First-principles data

bare C54-TiSi2(001), surface Si atom (bonded to 2 Si and 4 Ti, and to Si of the adsorbate; 0.1 Å above the adsorbate-free surface's top heavy atom; one of 2 alike) beside intact adsorbed SiF2, coverage 0.64 per nm² by r2SCAN+rVV10 (remark: the thin slab distorts; the surface is metastable, as it has a lower form; a bond of the surface opens) → internuclear distance of the silicon-silicon bond 2.59 Å, shortest Si-Ti bond distance 2.64 Å, maximum bond distance r_max(Si–Ti) 3.01 Å, Si–Si bond length to the adsorbate 2.29 Å
clean p(2×2)-reconstructed Si₀.₅Ge₀.₅(100) surface with asymmetric dimers, surface Si atom (bonded to Si and 2 Ge, and to Cl and Ti of the adsorbate; 0.7 Å below the adsorbate-free surface's top heavy atom) beside reacted TiCl4 (split into Cl3Ti (on Ge and Si) and Cl (on Si)), coverage 0.82 per nm² by r2SCAN+rVV10 (remark: one random arrangement of the alloy; other products may be lower) → internuclear distance of the silicon-silicon bond 2.31 Å, shortest Si-Ge bond distance 2.41 Å, maximum bond distance r_max(Si–Ge) 2.52 Å, length of the Si-Cl bond to the adsorbed species 2.22 Å, length of the Si-Ti bond to the adsorbed species 2.95 Å